RuNi$_3$Si$_8$ in Fmmm, neutral nickel self-interstitial, relative to the pure elements, supercell of 24 atoms
functional: GGA-PBEsol
formation energy E$_f$: -0.03 eV

CsLaTe$_2$ in P6$_3$/mmc, neutral tellurium self-interstitial, relative to the pure elements, supercell of 32 atoms
functional: r²SCAN
formation energy E$_f$: 1.15 eV

Y$_3$TiGa$_{12}$ in P4/mmm, neutral nitrogen at an interstitial site, relative to the pure elements, supercell of 32 atoms
functional: SevenNet-l3i5 (machine-learned potential)
formation energy E$_f$: -0.14 eV

CaH$_2$O$_2$-II, neutral hydrogen vacancy (site 2 of 2), relative to the pure elements, supercell of 40 atoms
functional: r2SCAN+D3(BJ)
remark: doubtful: it includes the strain energy of another functional's geometry
formation energy E$_f$: 2.78 eV

tetragonal NbVGe₂Sb₂ in No. 99, neutral niobium monovacancy, vs. pure elements, 24 atoms/cell
functional: r²SCAN
formation energy E$_f$: 2.50 eV

TaIr$_3$Al$_2$ in P4/mmm, neutral tantalum vacancy, relative to the pure elements, supercell of 24 atoms
functional: HSE
remark: doubtful: it includes the strain energy of another functional's geometry
formation energy E$_f$: 4.18 eV

AcHgO$_6$I in P312, neutral fluorine at an interstitial site, relative to the pure elements, supercell of 27 atoms
functional: HSE
remark: doubtful: it includes the strain energy of another functional's geometry
formation energy E$_f$: 0.03 eV

FeBiO$_4$ in Cmmm, neutral oxygen self-interstitial, relative to the pure elements, supercell of 24 atoms
functional: GGA-PBEsol
remark: doubtful
formation energy E$_f$: 0.35 eV

BaLaCuS$_2$Se in Cmcm, neutral copper-on-sulfur antisite, relative to the pure elements, supercell of 36 atoms
functional: optB88-vdW
remark: doubtful: it includes the strain energy of another functional's geometry
formation energy E$_f$: 5.42 eV

Ca$_2$Ir$_3$PdGe$_4$ in P$\bar{4}$m2, neutral germanium self-interstitial, relative to the pure elements, supercell of 30 atoms
functional: HSE
remark: doubtful: it includes the strain energy of another functional's geometry
formation energy E$_f$: 2.02 eV

Ga$_4$NP$_2$As in Pmm2, neutral phosphorus-on-nitrogen antisite, relative to the pure elements, supercell of 32 atoms
functional: GGA-PBEsol
formation energy E$_f$: -0.87 eV

AuCu2InS4 in I-42m, neutral Cu vacancy, 32-atom cell, from the pure elements
functional: GGA-PBEsol
formation energy E$_f$: 1.57 eV

Ta$_3$Cr$_8$Ga in P3m1, neutral chromium vacancy (site 2 of 4), relative to the pure elements, supercell of 36 atoms
functional: r2SCAN-L
remark: doubtful: it includes the strain energy of another functional's geometry
formation energy E$_f$: 2.20 eV

CaScCuS$_2$Te in Cmcm, neutral tellurium-on-sulfur antisite, relative to the pure elements, supercell of 36 atoms
functional: HSE
remark: doubtful: it includes the strain energy of another functional's geometry
formation energy E$_f$: 1.05 eV

AlBAs$_2$ in P1, neutral arsenic vacancy (site 1 of 6), relative to the pure elements, supercell of 24 atoms
functional: DFT-LDA
remark: doubtful: it includes the strain energy of another functional's geometry
formation energy E$_f$: 2.96 eV

Sr$_2$Cu$_4$GaSn$_3$ in P$\bar{4}$m2, neutral copper vacancy (site 1 of 3), relative to the pure elements, supercell of 30 atoms
functional: GGA-PBEsol
formation energy E$_f$: 0.51 eV